DFT results

formula & system & functional & remark & transition-state energy (relative to the separated reactants) [eV] \\
\hline
(2×1) Si(100) with one hydrogen atom chemisorbed on each atom of the surface dimers & etch step (*Si)2(*SiH)Si• + Cl2(g) → (*Si)2(*SiH)SiCl + Cl(g) (the dangling bond taking Cl from Cl2), 1.18 nm² surface cell & rev-vdW-DF2//r²SCAN+rVV10 & r2SCAN+rVV10 missed its lab check on barriers; semilocal DFT tends to lower or remove radicals' barriers; without the halogen atom's spin-orbit coupling & -0.32 \\